Computed values

According to PET-OMAD-S (machine-learned potential), GeSc$_2$Te$_4$ (space group I$\bar{4}$m2) has an enthalpy of formation of -0.82 eV/atom.
At the r2SCAN meta-GGA level, Ni$_5$Cr (space group P4/mmm) shows an enthalpy of formation of 0.08 eV/atom.